First-principles data

| formula | case | functional | theoretical band gap [eV] |
|---|---|---|---|
| α-CoNaO2(11-20) surface | thickness t = 7.2 Å | DFT-PBE | 0.00 |